Computed values

Compound  Case  Theory  Shortest bond length between an C atom of the adsorbate and an Pd atom of the surface [Å]
hexafluorobutadiene adsorbed on the clean palladium (111) surface  coverage 0.95 per nm², intact  rev-vdW-DF2  2.02